DFT results

Within r²SCAN, Nd2Mn3Cu9P7 (space group P-6) is found to have a Vzz at the Mn nucleus of -1.37 ×10²¹ V/m², a quadrupole asymmetry parameter for manganese of 0.50, an absolute value of the nuclear quadrupole coupling constant of manganese of 11.0 MHz and a position of the highest-frequency peak in the manganese NQR spectrum of 3.15 MHz.
Within r²SCAN, TaV5Pt2 (space group P-4m2) is found to have a Vzz at the Ta nucleus of 17.7 ×10²¹ V/m², a quadrupole asymmetry parameter for tantalum of 0.01, an absolute value of the nuclear quadrupole coupling constant of tantalum of 1357 MHz and a position of the highest-frequency peak in the tantalum NQR spectrum of 291 MHz.